First-principles data

1. monoclinic RhPS₄ [C2/m]: r²SCAN+D4 density 3.67 g/cm³, energy above competing phases -3 meV/atom
2. cubic NaLuPd₆B₂ [Fm-3m]: DFT (r2SCAN) density 9.49 g/cm³, cohesive energy 4.70 eV/atom, states at Fermi level 0.76 per eV per atom
3. monoclinic TlC₂O₂ [C2/m]: DFT (r2SCAN) theoretical least direct gap 2.12 eV
4. orthorhombic SbSCl [Pna2₁]: G0W0 with spin-orbit coupling theoretical band gap 2.63 eV